Simulation summary

formula & space group & functional & bulk modulus [GPa] \\
\hline
B5N2P2As & R3m & MACE-MPA-0 (machine-learned potential) & 225 \\
BaMgAu2Zn2 & P-3m1 & DFT-PBEsol & 63 \\
BeZnSi2Sb3P & P1 & DFT-r2SCAN & 67 \\
In7P3As3Sb & R3m & DFT-PBEsol & 57 \\
FrCs3Cl4 & Cmmm & PET-MAD-S 1.6 (machine-learned potential) & 14 \\
KCdSb & P4/nmm & DFT-PBEsol & 25 \\
Sc4BiSb3Se4 & I4mm & DFT-PBEsol & 59 \\
CdPb3S4 & Pm-3m & DFT-HSE06 & 59 \\
Ba2P & Fm-3m & DFT-HSE06 & 31 \\
CdHg6Te7 & R3m & DFT-PBEsol & 42 \\
ScNbO4 & C2/m & DFT-PBEsol & 164 \\
ZrPt3S8 & P-3m1 & rVV10 & 49 \\
Ca2YGa3 & P4/mmm & PET-MAD-S 1.6 (machine-learned potential) & 43 \\
In3PAs2 & Imm2 & GFN1-xTB (tight binding) & 58 \\
TaPtGa & F-43m & PET-OMat-S (machine-learned potential) & 166 \\
BeAg2GeTe3Se & P1 & PET-OMAD-S (machine-learned potential) & 51 \\